Within a collision-limit estimate on r2SCAN-D4//PBE0-D3(BJ), the gas-phase reaction Ti(NEt2)(OMe)3 → Ti(OMe)3 + NEt2 (remark: not checked against measurements) is found to have an upper bound on log10(k∞/s⁻¹) at 200 °C of -11.7, an upper bound on log10(k∞/s⁻¹) at 300 °C of -6.1 and an upper bound on log10(k∞/s⁻¹) at 400 °C of -2.2.
Within a collision-limit estimate on ωB97M-V//PBE0-D3(BJ), the gas-phase reaction ZrF(OMe)3 → ZrF(OMe)2 + OMe (remark: not checked against measurements) is found to have an upper bound on log10(k∞/s⁻¹) at 200 °C of -32.6, an upper bound on log10(k∞/s⁻¹) at 300 °C of -23.4 and an upper bound on log10(k∞/s⁻¹) at 400 °C of -17.0.
Within a collision-limit estimate on PBE0-D3(BJ), the gas-phase reaction W(CO)5(NH3) → W(CO)4(NH3) + CO (remark: not checked against measurements) is found to have an upper bound on log10(k∞/s⁻¹) at 200 °C of -2.0, an upper bound on log10(k∞/s⁻¹) at 300 °C of 1.5 and an upper bound on log10(k∞/s⁻¹) at 400 °C of 4.0.
the gas-phase reaction Cr(iPr-amd)3 → Cr(iPr-amd)2 + iPr-amd (iPr-amd: N,N'-diisopropylacetamidinato) was studied in a collision-limit estimate on r2SCAN-D4//PBE0-D3(BJ) (remark: not checked against measurements), where its upper bound on log10(k∞/s⁻¹) at 400 °C equals -0.8.